[GLLB-SC] trigonal CdPbTe2 [P3m1]: conduction-band effective mass = 0.35 m0
[AM05] trigonal GeSi5 [P-3m1]: calculated minimum vertical band gap = 1.065 eV
[TPSS] orthorhombic tin(IV) oxide [Pbca]: calculated minimum vertical band gap = 1.162 eV; vs measured: SnO2 (rutile, P42/mnm): band gap = 3.54 eV (298 K, direct)
[DFT-LDA] monoclinic CuAuK2Te2 [C2/m]: calculated minimum vertical band gap = 1.063 eV
[rVV10] monoclinic C10H16N2O3Se4 [C2/c]: softest optical mode frequency at q = 0 (negative if unstable) = 12.84 1/cm
[vdW-DF-cx] orthorhombic Hg2KCl5 [Immm] (remark: doubtful: it relaxed to a cell whose proportions differ from the given one's by over 8%): hole conductivity effective mass (directional harmonic mean) = 3.129 m0
[DFT-LDA] stannite Cu2ZnSiS4 [I-42m], +1.6% biaxial strain in the (110) plane: 50th-percentile optical transition energy = 5.117 eV
[r²SCAN+D3(BJ)] monoclinic SbAs3Se6 [P2_1/m]: conduction-band effective mass = 0.24 m0